formula & symmetry & case & method & remark & result \\
\hline
α-quartz SiO$_2$ & P3$_2$21 & H$_{i}$–v$_{Si}$ pair, total magnetization 1 μB (charge 0) and 0 μB (charge -1), defect in a metastable atomic configuration at charges 0 and -1 & HISS & this method missed its lab check & (0/-) defect level above the top of the valence band 3.64 eV; (0/-) defect level below the bottom of the conduction band 5.33 eV \\
As vacancy near the Al$_2$O$_3$/Ga-terminated GaAs(001) interface & - & 4.7 Å deep in GaAs, measured from interface 1 (upper cation-terminated (001) face of GaAs against Al$_2$O$_3$), 4 Ga neighbours & HSE06 & one site in one model; a metastable level; the defect moves or rebonds away from this site; this method missed its lab check & trap energy E$_T$ − E$_V$ for the -1/-2 transition, with respect to the GaAs valence band 1.14 eV; trap level (-1/-2) below E$_C$ of GaAs 0.11 eV; trap energy E$_T$ − E$_V$ for the -1/-2 transition, with respect to the a-Al$_2$O$_3$ valence band 3.88 eV; thermodynamic transition level (-1/-2), energy below the conduction band minimum of amorphous Al$_2$O$_3$ 1.56 eV; trap energy E$_T$ − E$_V$ for the -2/-3 transition, with respect to the GaAs valence band 0.70 eV; trap level (-2/-3) below E$_C$ of GaAs 0.54 eV \\
amorphous phase of In-Ga-Zn-O with 4:1:1 cation stoichiometry & - & In atom (bonded to 6 O at 2.16 to 2.41 Å), pristine structure from quench run 5 & LAK on r²SCAN geometries & such values missed their lab check, which had only other elements; a learned potential made the glass & ¹¹⁵In NQCC (C_Q) 264 MHz \\
ZrHfO$_4$ & Pc & point defect Rh$_{Hf}$, net magnetization 1 μB (q = -4), 0 μB (q = -5), metastable geometry for q = -5 & r²SCAN + one-dimensional multiphonon theory with HSE06 coupling & it has rearranged away from the named sites; one charge is never the lowest (negative U); the repulsion is overstated; such values missed their lab check badly, and real capture can be far faster & direct multiphonon electron capture cross-section at 300 K, charge state -4 3e-24 cm² \\
(0001) surface of β-Si$_3$N$_4$ with OH and NH coverages of 6.0 and 6.0 nm⁻² & - & Cl atom (bonded to Si; one of 5 alike) of intact adsorbed Si2Cl6, adsorption density 0.67 nm⁻² & r²SCAN ΔSCF on r²SCAN+rVV10 geometries & not checked against measurements; the surface is metastable, as it has a lower form; partly dissociated, with a bond stretched by over 18%; a bond of the surface opens & Cl 2p3/2 XPS chemical shift referenced to the Cl atom bonded to Si in the free Si$_2$Cl$_6$ molecule -1.19 eV; Cl 2p3/2 CLS in the initial-state approximation, relative to Cl bonded to Si in isolated Si$_2$Cl$_6$ molecules -0.38 eV; Cl 2p3/2 BE shift due to final-state effects, referenced to Cl bound to Si in Si$_2$Cl$_6$ vapor -0.81 eV \\
otherwise clean GaP(110) & - & reaction Cl* + H* → HCl(g) (recombinative desorption) at two top atoms that face each other across a trough (Ga-Cl and P-H), 1.25 nm² cell & RPBE//r²SCAN+rVV10 & not checked against measurements & reaction energy ΔE with the products at infinite separation 0.78 eV; E$_{adsorbed}$ products − E$_{reactants}$, before desorption 0.84 eV; desorption energy E$_{des}$ of the gaseous product -0.06 eV \\
fluorinated monoclinic-ZrO$_2$(001) slab with 7.5 bridging F atoms/nm² & - & recoil ejection of ZrF from the surface, Zr at z$_{top}$ − 1.14 Å (z$_{top}$ = highest atom), ZrF kicked as one unit along the outward normal with its shared ligands, bonded to the surface via 4 Zr-O, 1 Zr-F and 1 F-Zr, A = 1.07 nm², T = 0 K & r2SCAN & - & pre-recoil average Bader net charge of the fluorine atoms bonded to it -0.77 e; pre-recoil average Bader net charge of the oxygen atoms bonded to it -1.29 e; pre-recoil average Bader net charge of the zirconium atoms bonded to it 2.69 e \\
a single Pt adatom on monolayer 1T-PtS2 & - & - & transition-state theory on r²SCAN+rVV10 & this method missed its lab check on barriers & k$_{hop}$ per path along the easiest direction (T = 25 °C) 2.2e+09 s⁻¹; k$_{hop}$ per path along the easiest direction (T = 100 °C) 8.7e+09 s⁻¹; k$_{hop}$ per path along the easiest direction (T = 250 °C) 4.2e+10 s⁻¹; k$_{hop}$ per path along the easiest direction (T = 400 °C) 1e+11 s⁻¹ \\
adsorbate-free RuAl(110) & - & ordered monolayer of the carboxylic acid C9H18O2 (R-COOH → RCOO* + ½ H2, R = octyl), 3.19 molecules/nm², 2 per cell & rev-vdW-DF2 & r2SCAN+rVV10's magnetism here may be an artefact & N$_{gauche}$ in the tails 0 per cell; average number of molecule–surface bonds 2 per molecule; average adsorbate–substrate bond length d(O–Al) 1.90 angstrom; average adsorbate–substrate bond length d(O–Ru) 2.12 angstrom \\
Hf(CH3O)(MeCp)2(CH3) adsorbed on Si-terminated HfSi(210) (axes b < c < a) & - & - & rev-vdW-DF2 & this method missed its lab check & surface binding energy of the adsorbate, E$_b$ (negative if bound) -1.90 eV; formation energy referenced to solid Hf and gas-phase CH$_4$, H$_2$O and H$_2$ 9.38 eV \\
MgO & - & v$_{Mg}$–N$_{O}$ pair, charge 0, spin 1/2, about Cs symmetry, nucleus: O with 6 Mg at 1.96 to 2.16 Å, 3.24 Å from the atom with the most spin & PBEsol on HSE06 geometries & this charge is never the stable one & isotropic hyperfine parameter a for ¹⁷O -3.36 MHz; A$_{dip}$(¹⁷O) (A∥ = A$_{iso}$ + 2A_dip) -2.35 MHz; nuclear quadrupole coupling constant of ¹⁷O -0.49 MHz; atomic spin population (Voronoi partitioning) 0.014 electrons \\
strontium- and titanium-codoped wurtzite GaN, with 25% and 25% of cation sites occupied, respectively & - & fully relaxed, single Ga$_{24}$Sr$_{12}$Ti$_{12}$N$_{48}$ SQS & PBEsol & the same calculation in HSE06 missed its lab check & calculated band gap (counting any defect levels) 1.38 eV \\
SiCl$_4$* dissociation into SiCl$_3$* and Cl* on the Si-terminated (112) surface of tetragonal MoSi$_2$ with 5.6 preadsorbed I atoms per nm² & - & cell cross-section 1.24 nm^2 & r²SCAN+rVV10//rev-vdW-DF2 & the same calculation in rev-vdW-DF2 missed its lab check on clean surfaces' barriers; the barrier may be too high, as the path starts above the reactants' lowest state; the surface itself rearranges; the layer rearranges into a higher form than its reference, and a lower one may exist; the search may have missed a lower arrangement of the layer; it binds differently on the clean surface & difference in gas-referenced transition-state energy between the covered and clean surfaces (covered − clean) 1.57 eV \\
P segregated at the Σ9 (114)[1$\bar{1}$0] symmetric tilt grain boundary in fcc Cu & - & areal solute density 1/1.08 nm⁻² & RPBE & only its sign in r2SCAN was checked against measurements; the fracture surfaces are metastable & change in ideal work of separation per segregant atom, Rice-Wang thermodynamic model, segregant remaining at its as-fractured site (negative if embrittling) -0.41 eV \\
loss of one Cl atom from adsorbed SiHCl to the Rh(100) surface, leaving SiH* and Cl* & - & - & harmonic transition-state theory on optB88-vdW//rev-vdW-DF2 & the same calculation in rev-vdW-DF2 missed its lab check on barriers; the saddle is mainly another motion than the bond's breaking & log10(k$_f$/s⁻¹) at 200 °C 11.9; log10(k$_f$/s⁻¹) at 300 °C 12.0; log10(k$_f$/s⁻¹) at 400 °C 12.0; log10 of the reverse rate coefficient in s⁻¹ per surface site at 300 °C, for unit coverages of the reacting species 2.0 \\
($\bar{1}$11) surface of monoclinic HfO$_2$, originally clean, then Br-substituted (O replaced by 2 Br, 3.1 per nm²) & - & recoil ejection of Hf from the surface, Hf launched straight out along the surface normal, 5×Hf-O + 2×Hf-Br bonds, 2.43 Å under the highest atom, A = 1.31 nm², T = 0 K & RPBE on r²SCAN geometries & not checked against measurements & E$_{removal}$ (neutral Hf to infinite separation, unrelaxed) 20.78 eV \\